First-principles data

crystal; space group; case; theory; remark; Voronoi atomic spin population ρ [electrons]
AlN (aluminum nitride); -; Ga–C complex (Ga_Al–C_N), charge +1, spin 1, about C1 symmetry, nucleus: C with 3 Al at 1.98 to 2.15 Å and 1 Ga at 2.00 Å, part of the defect and with the most spin; r2SCAN on HSE06 geometries; -; 1.162
zinc-blende InP; F-43m; Na on In's site, charge -1, spin 1/2, about C3v symmetry, nucleus: P with 3 In at 2.50 to 2.51 Å and 1 Na at 2.66 Å, 4.55 Å from the atom with the most spin, mean of 3 alike; PBEsol on HSE06 geometries; -; 0.027
Si; -; Sn–Se complex (Sn_Si–Se_Si), charge +1, spin 1/2, about C3v symmetry, nucleus: Si with 4 Si at 2.36 Å, 5.81 Å from the atom with the most spin, mean of 6 alike; r2SCAN on HSE06 geometries; probably depends on the cell's size; 0.008
4H-CSi; No. 186; Si–B complex (Si_C–B_C), 4H polytype, charge 0, spin 1/2, on the quasi-cubic site of C and the quasi-cubic site of C, about C1 symmetry, nucleus: Si with 3 C at 1.87 to 1.88 Å and 1 Si at 2.20 Å, 4.91 Å from the atom with the most spin; DD-PBE0 on HSE06 geometries; -; 0.060